We ran r²SCAN on OsCa2O6 [P4_2/mnm] and found that its distance to the convex hull is 0.0 meV/atom, its cohesive energy (E_coh) is 5.32 eV per atom, its mass per unit volume is 4.93 g/cm3 and its formation energy with SOC is -2.056 eV per atom.
When Cs2RbInO3 [C2/m] is calculated with r2SCAN+rVV10, the distance to the convex hull is 2 meV/atom, the cohesive energy (E_coh) is 3.53 eV per atom and the mass per unit volume is 5.18 g/cm3.